famatinite Cu₃SbS₄ (102) in I-42m, No. 121 by PET-MAD -> non-dissociative H₂O adsorption energy for structures optimised and evaluated with a machine-learning interatomic potential -0.54 eV
AgPd₂Ca₂ (001) in Immm, No. 71 by PET-MAD -> non-dissociative H₂O adsorption energy for structures optimised and evaluated with a machine-learning interatomic potential -0.91 eV
B1 NbC (100) by PET-MAD -> non-dissociative H₂O adsorption energy for structures optimised and evaluated with a machine-learning interatomic potential -0.49 eV
Zr₆C₅O (131) in C2/m, No. 12 by PET-MAD -> non-dissociative H₂O adsorption energy for structures optimised and evaluated with a machine-learning interatomic potential -0.81 eV